monoclinic copper oxyselenite (No. 9)
functional: r2SCAN+U
atomic volume: 12 A^3/atom

tetragonal iron(II) molybdate (No. 109)
functional: r2SCAN+U
atomic volume: 11 A^3/atom

rhombohedral CaCu3SnTc3O12 (No. 148)
functional: r2SCAN+U
atomic volume: 11 A^3/atom

HgBe4Se5 (P3)
functional: r2SCAN+rVV10
atomic volume: 19 A^3/atom